Calculated properties

r2SCAN + T-matrix and Boltzmann transport gives Sn_Ga in β-Ga₂O₃ (1×10²⁰ defects per cm³ on octahedral gallium sites, each of charge +1, ignoring scattering by free electrons and holes, mean over crystal directions) (remark: this method missed its lab check on dopants that give free carriers; the defect's scattering is probably a little low) a kL (T = 300 K, boundary scattering length 20 nm) of 5.86 W/m-K, a kL (T = 300 K, boundary scattering length 100 nm) of 9.55 W/m-K and a kL (T = 300 K, boundary scattering length 1000 nm) of 14.5 W/m-K.
HSE06 (partly with r2SCAN force constants) + T-matrix and Boltzmann transport predicts that Ru_Si in zinc-blende Ge₀.₅Si₀.₅ (ordered host, 1×10²⁰ defects per cm³ in charge state 0) (remark: the same calculation in r2SCAN missed its lab check; from a small supercell, whose images affect the defect strongly; the real, disordered material conducts heat much less well) has a kL (T = 300 K, boundary scattering length 20 nm) of 8.23 W/m-K, a kL (T = 300 K, boundary scattering length 100 nm) of 17.2 W/m-K and a kL (T = 300 K, boundary scattering length 1000 nm) of 31.1 W/m-K.